Compound, Symmetry, System, Method, Result
RuBa3Sb2O6, P-3m1, -, WC, calculated electronic band gap 0.00 eV
Hf3PN, Cmcm, -, PBEsol, ΔE_f -1.46 eV atom⁻¹
Sn3SSe3Te2, P3m1, -, r2SCAN+D3(BJ), volume 27.7 Å^3/atom
PtNi2Al3, P4/mmm, on the lattice of MnNi2Al3, LAK, average DOS within approximately ±0.4 eV of the Fermi level 0.403 states/eV per atom